Simulation summary

At the r2SCAN+rVV10 level, rhombohedral strontium calcium antimonide (SrCa8Sb6) (R-3) shows an energy spacing of the two uppermost valence bands of 0.48 eV.
According to r2SCAN+rVV10, tetragonal cesium sulfide (Cs5S3) (I4/m) has an energy spacing of the two uppermost valence bands of 0.00 eV.
At the r2SCAN meta-GGA level, rhombohedral thallium magnesium hafnium oxide (Tl2MgHfO6) (R3) shows an energy spacing of the two uppermost valence bands of 0.00 eV.
According to r2SCAN+rVV10, orthorhombic K2HfTeSe2 (Cmcm) has an energy spacing of the two uppermost valence bands of 0.40 eV.